First-principles data

[r2SCAN] Cu2ZnSnSSe3 (P1), -1% uniaxial strain along [001]: distance from Zn to its farthest first-shell neighbor = 2.468 Å, strain averaged over the two transverse directions = 0.312 %
[r2SCAN] LaPdZn (Pnma), uniaxial strain ε = +1% along [001]: distance from Zn to its farthest first-shell neighbor = 2.796 Å, strain averaged over the two transverse directions = -0.398 %
[HSE06] CdZn2STe2 (C222), +1% equibiaxial strain in (001): distance from Zn to its farthest first-shell neighbor = 2.686 Å, strain component in the direction normal to (001) = -0.846 %
[PBEsol] ordered EuMg0.5Zn0.5Al3 (C222), +1.5% equibiaxial strain in (100): distance from Zn to its farthest first-shell neighbor = 2.606 Å, strain component in the direction normal to (100) = -0.750 %
[PBEsol] CaZnO2 (Pmmn), -2.4% biaxial strain in the (001) plane: distance from Zn to its farthest first-shell neighbor = 2.275 Å, strain component in the direction normal to (001) = 1.766 %
[r2SCAN] MgPd4Zn2Ga (Cmmm), at 16 gigapascals: distance from Zn to its farthest first-shell neighbor = 2.961 Å, relative volume change = -8.362 %
[r2SCAN] AgZn5 (Cmmm), -0.75% uniaxial strain along [010]: distance from Zn to its farthest first-shell neighbor = 2.795 Å, strain averaged over the two transverse directions = 0.223 %
[r2SCAN] Pb5ZnSe6 (C2/m), +3% uniaxial strain along [001]: distance from Zn to its farthest first-shell neighbor = 2.433 Å, strain averaged over the two transverse directions = -0.798 %
[r2SCAN] Ag3Zn6Ga2BO12 (I222), +2.25% biaxial strain in the (010) plane: distance from Zn to its farthest first-shell neighbor = 2.023 Å, strain component in the direction normal to (010) = -3.912 %
[r2SCAN] Cu3AuAg2Zn8 (Pm), at 10 gigapascals (remark: doubtful: the cell's symmetry or starting geometry may have kept it from a lower structure): distance from Zn to its farthest first-shell neighbor = 2.967 Å, relative volume change = -10.92 %
[HSE06] ordered Mg0.5Hg0.25Zn0.25S (Cm), +3% equibiaxial strain in (010): distance from Zn to its farthest first-shell neighbor = 2.394 Å, strain component in the direction normal to (010) = -2.405 %
[PBEsol] ZnV2O6 (C2), -1% uniaxial strain along [100]: distance from Zn to its farthest first-shell neighbor = 1.979 Å, strain averaged over the two transverse directions = -0.042 %
[r2SCAN] V2Pt3Zn (P4/mmm), +1.6% equibiaxial strain in (110) (remark: doubtful): distance from Zn to its farthest first-shell neighbor = 2.774 Å
[r2SCAN] NiPdZn10 (Imm2), uniaxial strain ε = +2.25% along [010]: distance from Zn to its farthest first-shell neighbor = 2.788 Å, strain averaged over the two transverse directions = -0.733 %
[r2SCAN] Sc2Au2Zn3 (C2/m), +1.2% equibiaxial strain in (100): distance from Zn to its farthest first-shell neighbor = 2.719 Å, strain component in the direction normal to (100) = -1.431 %
[r2SCAN] RhZn2Ga (P2_1/m), -0.5% equibiaxial strain in (001): distance from Zn to its farthest first-shell neighbor = 2.850 Å, strain component in the direction normal to (001) = 0.403 %
[HSE06] Cu2ZnSiS2Se2 (Fmm2), at 8 GPa: distance from Zn to its farthest first-shell neighbor = 2.397 Å, relative volume change = -8.432 %
[r2SCAN] Ba5ZnCd5 (Amm2): distance from Zn to its farthest first-shell neighbor = 2.840 Å
[HSE06] ordered Mg0.5Zn0.5Te (Pmn2_1), uniaxial strain ε = +1% along [100]: distance from Zn to its farthest first-shell neighbor = 2.694 Å, strain averaged over the two transverse directions = -0.294 %
[HSE06] wurtzite-stannite CZTS: distance from Zn to its farthest first-shell neighbor = 2.365 Å
[HSE06] Cd3Zn2Te4Se (Cm), at 1.5 GPa: distance from Zn to its farthest first-shell neighbor = 2.661 Å, relative volume change = -3.123 %
[HSE06] ordered Mg0.8Zn0.2Se0.2Te0.8 (Cm), +0.75% equibiaxial strain in (001): distance from Zn to its farthest first-shell neighbor = 2.694 Å, strain component in the direction normal to (001) = -0.813 %
[r2SCAN] Cu3ZnAl2 (Imma), -2.4% equibiaxial strain in (001): distance from Zn to its farthest first-shell neighbor = 2.570 Å, strain component in the direction normal to (001) = 1.568 %
[r2SCAN] MgCd4Zn2Te7 (Imm2): distance from Zn to its farthest first-shell neighbor = 2.690 Å
[HSE06] Cu2ZnSiS4 (Pmn21), +1.5% uniaxial strain along [001]: distance from Zn to its farthest first-shell neighbor = 2.384 Å
[r2SCAN] ordered Cd0.6Zn0.4Te (Cm), -1.6% equibiaxial strain in (100): distance from Zn to its farthest first-shell neighbor = 2.665 Å, strain component in the direction normal to (100) = 1.477 %
[r2SCAN] copper zinc silicon selenide (Pmn2_1): distance from Zn to its farthest first-shell neighbor = 2.496 Å
[r2SCAN] Sc2AgZn (Pmma) (remark: doubtful): distance from Zn to its farthest first-shell neighbor = 3.451 Å
[HSE06+D3] C2H6Zn (P2_1/c), at 6 gigapascals: distance from Zn to its farthest first-shell neighbor = 1.925 Å, relative volume change = -27.18 %
[PBEsol] LaZn2 (Imma): distance from Zn to its farthest first-shell neighbor = 2.753 Å
[r2SCAN] Ba4Zn3Al (Pmm2): distance from Zn to its farthest first-shell neighbor = 2.498 Å